When an O atom (neighbours Zn at 2.05 Å (which has 4 O), Zn at 2.07 Å (4 O), Zn at 2.07 Å (5 O), In at 2.16 Å (5 O)) in indium zinc oxide (amorphous, 1 In per 2 Zn) (undefected host, quenched structure no. 6, broadening width 1 eV, energies corrected to reproduce the experimental peak in ZnO) is calculated with r2SCAN with half a core hole (remark: not checked against measurements; a learned potential made the glass), the peak cross-section of the O K-edge absorption (1st of 4 peaks) is 0.98 Mb, the peak cross-section of the O K-edge absorption (2nd of 4 peaks) is 1.13 Mb, the peak cross-section of the O K-edge absorption (3rd of 4 peaks) is 0.61 Mb and the peak cross-section of the O K-edge absorption (4th of 4 peaks) is 0.52 Mb.
When the surface step ZrI₂* + H* → ZrI* + HI* on the Al-terminated (110) surface of D0_23 ZrAl₃ is calculated with optB88-vdW//rev-vdW-DF2 (remark: this method puts whole depositions too far uphill), the reaction energy (each species adsorbed separately) is 1.99 eV.
When the ligand transfer O* + NbF5 → O-NbF4* + F*, which hands F to a top Al atom (originally bonded to 3 O) on adsorbate-free amorphous Al₂O₃ (1.11 nm² surface cell) is calculated with RPBE//r2SCAN+rVV10 (remark: not checked against measurements; one patch of a glass that a learned potential made; the ligand ends on another atom), the reaction energy (from the separated reactants to the product, at the best site found) is -2.35 eV.
We ran r²SCAN on GaSb (F-43m) with Mg on 3.12% of the Ga sites (5.5×10²⁰ cm⁻³) (periodic array of neutral dopants, at the undoped r2SCAN+rVV10 lattice, no spin-orbit coupling) (remark: not checked against measurements) and found that its Fermi level below the valence band edge (undoped host with as many holes in rigid bands) is 0.254 eV and its density of states at the Fermi level (undoped host with as many holes in rigid bands) is 3.4e+21 per eV per cm³.
When an In atom (bonded to 5 O; 2.98 Å from the defect) at an O vacancy (charge +2; the missing O was bonded to 2 In and 1 Zn; nearest metals In at 2.4 Å, Zn at 2.6 Å, In at 2.8 Å, In at 3.0 Å and In at 3.1 Å) in indium zinc oxide (amorphous, 2 In per 1 Zn) is calculated with LAK on r2SCAN geometries (remark: such values missed their lab check, which had only other elements; a learned potential made the glass), the quadrupole coupling C_Q of ¹¹⁵In is 148 MHz.
We ran PBEsol on r2SCAN geometries on Pt interstitial in a-W₄N (geometry-optimized from the largest cavities, site average) (remark: not checked against measurements; a learned potential made the glass; the glass settled further at some sites) and found that its solution energy (against bulk Pt) is -0.79 eV.
We ran r²SCAN on a (101̄0)-oriented surface of hexagonal gallium(III) phosphide [P6₃mc, hexagonal] (wurtzite-type slab 20.0 Å thick, 1×1 in-plane cell, positions relaxed, sliced where the plane spacing is 2.22 Å, top and bottom each ending in Ga and P, values for P 1.30 Å under the highest surface atom) and found that its outward displacement from the bulk site is 0.02 Å, its lateral displacement from the bulk site is 0.03 Å, its Bader charge is -0.91 e and its shortest P-Ga distance is 2.329 Å.
We ran r2SCAN+rVV10//rev-vdW-DF2 on CH₃CH₂I* dissociation to CH₃CHI* + H* on Cl/Rh(111) with 6.0 Cl atoms/nm² (surface cell area 1.01 nm²) (remark: the same calculation in rev-vdW-DF2 missed its lab check on clean surfaces' barriers; the slab's lower magnetic state isn't used) and found that its activation barrier from the adsorbed reactant is 0.97 eV and its reverse activation barrier from the separately adsorbed products is 0.73 eV.
When Au in an interstitial position (Auᵢ) in hexagonal Ti₂AlN [P6₃/mmc, hexagonal] is calculated with RPBE on r2SCAN geometries (remark: not checked against measurements), the solution energy (against bulk Au) is 1.48 eV.
We ran r²SCAN on an O atom (bonded to 3 Ga; 3.01 Å from the defect) at interstitial H (charge -1; as H on metal; nearest metals Ga at 1.6 Å, Ga at 2.8 Å, Ga at 2.9 Å, Ga at 3.0 Å and Ga at 3.2 Å) in amorphous Ga2O3 (remark: such values missed their lab check; a learned potential made the glass; usually not the lowest form at this charge) and found that its quadrupole coupling C_Q of ¹⁷O is 4.56 MHz and its field-gradient asymmetry η is 0.59.
We ran r2SCAN+rVV10 on a w-Al₀.₆₇Sc₀.₃₃N(0001) capacitor (Ni(111) electrodes, shorted, V = 0) (MFM stack with abrupt interfaces, single-domain FE of 8 cation layers, lower-fraction cation in ordered zigzag chains, FCC nickel strained to the FE lattice) (remark: not checked against measurements) and found that its out-of-plane zero-field polarization of the structure in the film's middle (counted from the layered hexagonal structure) is 106.9 μC/cm², its electric displacement field in the film's middle is 107.1 μC/cm², its out-of-plane strain in the film's middle (relative to the bulk at the same in-plane lattice) is 0.2 % and its mean out-of-plane polar cation-anion offset in the bulk is 0.50 Å.
When an In atom (bonded to 6 O; 3.94 Å from the defect) at an O vacancy holding one H (charge -1; as H on metal; the missing O was bonded to 1 In and 3 Zn; nearest metals Zn at 1.9 Å, Zn at 2.0 Å, Zn at 2.1 Å, In at 2.6 Å and Zn at 3.1 Å) in indium zinc oxide (amorphous, 1 In per 5 Zn) is calculated with r²SCAN (remark: such values missed their lab check, which had only other elements; a learned potential made the glass; metals trap two of the electrons, and in HSE06 such forms are almost never as stable as charge +1), the quadrupole coupling C_Q of ¹¹⁵In is 203 MHz and the field-gradient asymmetry η is 0.69.
We ran ωB97X-D3(BJ) on the reactant complex of the gas-phase protolysis Ti(NH2)Cl3 + NH3 → Ti(NH2)2Cl2 + HCl (singlet) and found that its H-Cl distance (bond that the reaction forms) is 2.98 Å and its H-Cl Mayer bond order (bond that the reaction forms) is 0.00.
When a w-AlN(0001) capacitor (Pt(111) electrodes, shorted, V = 0) (8 cation planes thick, fcc Pt strained to fit the film, abrupt single-domain model, with 1/3 N added for each outermost cation at its top interface, polarized toward the top interface, planes counted from the interface that the polarization points away from) is calculated with r2SCAN+rVV10 (remark: not checked against measurements; an electrode reconstructed), the out-of-plane polar cation-anion offset in cation plane 1 is 0.50 Å, the out-of-plane polar cation-anion offset in cation plane 2 is 0.58 Å, the out-of-plane polar cation-anion offset in cation plane 3 is 0.58 Å, the out-of-plane polar cation-anion offset in cation plane 4 is 0.58 Å, the out-of-plane polar cation-anion offset in cation plane 5 is 0.58 Å and the out-of-plane polar cation-anion offset in cation plane 6 is 0.58 Å.
We ran PBEsol ΔSCF on r2SCAN+rVV10 geometries on a surface Mo atom (bonded to 10 Mo, and to 2 O of the adsorbate; 0.2 Å above the adsorbate-free surface's top heavy atom) beside intact adsorbed 2,2,6,6-tetramethyl-3,5-heptanedione (enol) on pristine Mo(110) (θ = 0.65 nm⁻²) (remark: its lab check passed, but had no case like this) and found that its core-level Mo 3d5/2 binding energy (from the Fermi level, calibrated to one measured line) is 228.06 eV and its core-level Mo 3d5/2 binding-energy shift (relative to the substrate's own line) is 0.16 eV.
When Pt on Hf's site in HfSiO4 [I41/amd] is calculated with DD-RSH-CAM (remark: a further charge may be stable; the carriers may be the host's own; a charge may not be stable), the highest stable charge is 2 e.